Computed values

crystal & space group & theory & result \\
\hline
PuRbO4 & P2_1/c, no. 14 & r2SCAN & distance between the nearest plutonium and oxygen atoms 1.80 angstrom; distance between the nearest rubidium and oxygen atoms 2.86 angstrom \\
In2SeS & R3m & r2SCAN+rVV10 & distance between the nearest indium and sulfur atoms 2.62 angstrom; distance between the nearest indium and selenium atoms 2.80 angstrom \\